Simulation summary

| Crystal | Space group | Case | Theory | Remark | Result |
|---|---|---|---|---|---|
| Mg2Zn2TeSe3 | Cm | - | SevenNet-0 (machine-learned potential) | - | volume 27 Å³ per atom |
| hafnium titanium tin sulfide Hf₂Ti₂SnS₁₀ | C2/m | - | rev-vdW-DF2 | - | mean electron mass 0.71 electron masses |
| wolframite-type MoNiO₄ | P2/c | substitutional Be impurity at the Ni site, 1 in 4 | r²SCAN | not the ground state | net spin moment of the cell 6 μB; largest spin moment on one atom 1.659 μB |
| MnAl₅ intermetallic | P6̄2m | - | r2SCAN+rVV10 | - | volume 14 Å³ per atom |
| cadmium zinc telluride CdZn₃Te₄ | R3m | (112̄0) slab, 4.4 Å film | r²SCAN | - | surface energy 0.2 J/m² |
| GeOSe₂Sr | P2₁2₁2₁ | - | r2SCAN+rVV10 | - | mean electron mass 0.35 electron masses |
| magnesium platinum silver oxide Mg₂PtAg₃O₆ | - | (010)-oriented film, about 14 Å thick ({11-20} on the underlying hexagonal axes), with Ca for the outermost Mg | HSE | - | work function 4.2 eV |
| Ag₃AsS₄ | Pmn2₁ | (100) slab, 15.5 Å film | PET-OMat-S (machine-learned potential) | - | surface energy 0.2 J/m² |